C8H9NO6 in P-1 / HSE06 hybrid DFT / theoretical band gap: 3.83 eV
V-W-Ru compound V2W3Ru in I4_1/amd / r2SCAN meta-GGA / E_form: -0.10 eV per atom